Computed values

single Ti adatom at a close-packed step on vicinal Ag(100) / r²SCAN+rVV10 (remark: the adatom is metastable, as it's lower once it enters or rearranges the surface) / distance to the closest Ag atom at the foot of the step: 2.76 angstrom / Bader net atomic charge at the bottom of the step: 0.98 e / magnitude of the Hirshfeld spin moment at the step's foot: 2.14 Bohr magnetons